crystal	symmetry	system	method	remark	heat of formation [eV/atom]
Rb2AgTaS4	Fddd	-	hybrid DFT (HSE06)	-	-1.2
Co7NiTi	#44	-	DFT (PBEsol)	-	-0.1
IrLa	#194	-	PET-OMAD-S (machine-learned potential)	-	-0.6
CaGeTa	#129	-	hybrid DFT (HSE06)	doubtful: it includes the strain energy of another functional's geometry	-0.5
BaGa4Ir2Pd	#166	-	DFT (PBEsol)	-	-0.5
HfB12	Fm-3m	-	TM	-	-0.2
As2BaFeMn	#119	-	DFT (PBEsol)	doubtful	-0.6
Mo2AsP	Pmc21	-	DFT (PBEsol)	-	-0.5
Al8C2O5S3	#1	-	AM05	doubtful: it includes the strain energy of another functional's geometry	-1.6
hexagonal perovskite Ba3NaO9Ru2	-	-	vdW-DF2	not the ground state; doubtful: it includes the strain energy of another functional's geometry	-2.2
Hf2NiGe2	C2/m	-	MACE-MPA-0 (machine-learned potential)	-	-0.7
ZrHgS2	R-3m	-	DFT (PBEsol)	doubtful: it relaxed to a cell whose proportions differ from the given one's by over 8%	-1.1
As3Fe3TaTi2	#38	-	hybrid DFT (HSE06)	-	-0.2
S6Y5	#12	-	DFT (r2SCAN)	-	-2.4
MnSi6V2	#21	-	PET-OMat-S (machine-learned potential)	-	-0.4
Ag3GdIn3Y2	#38	-	PET-OMat-S (machine-learned potential)	-	-0.4
C5N3Zr8	#166	-	PET-OMAD-S (machine-learned potential)	-	-1.4
BiSbSTe2	-	sheet	DFT (PBEsol)	-	-0.2
Al4Cu2Fe	#139	-	MACE-MPA-0 (machine-learned potential)	-	-0.3
ordered Hf0.5Zr2.5CP	#38	-	hybrid DFT (HSE06)	doubtful: it includes the strain energy of another functional's geometry	-1.2
Rh3Ta2	#43	-	OFR2	doubtful: it includes the strain energy of another functional's geometry	-0.5
TiSTe	P2/m	-	HSE06+D3(BJ)	doubtful: it includes the strain energy of another functional's geometry	-1.2
Co2Rh7	#162	-	SevenNet-l3i5 (machine-learned potential)	not the ground state	0.1
Ir2VZn	#123	-	r2SCAN+SOC	-	-0.4